Crystal; Symmetry; Method; Remark; Result
La2FeRhSi2; P-4m2; DFT-r2SCAN; -; formation energy per atom -0.72 eV atom⁻¹
Y4Ti3O12; P1; DD-RSH-CAM with spin-orbit coupling; -; computed Eg^dir − Eg (DD-RSH-CAM) 0.15 eV
ordered ScIn0.5Al0.5; P4/mmm; r²SCAN, from the Fermi surface; -; average plasma frequency ωp 3.56 eV
Sn3Te4; R-3m; r²SCAN+rVV10; -; "mean free path above which phonons carry half of the heat at room temperature (Boltzmann transport, r²SCAN) 18.4 nm; 4-phonon to total scattering rate ratio for heat-carrying modes (phonon BTE, r2SCAN, 300 K) 8.0 %"
Ba5Ga6O14; Cmc21; an optimally tuned hybrid with spin-orbit coupling; -; computed energy band gap 5.54 eV
Fe2BiO(211) surface; I41/amd; DFT-r2SCAN; perhaps lowered by a distortion; surface energy per unit area 0.42 J/m2
Mn6Co5Ge; Cmmm; DFT-r2SCAN; -; compression modulus 108 GPa
CdIn4Sb4S; R3m; HSE06+D3; -; computed energy band gap 0.42 eV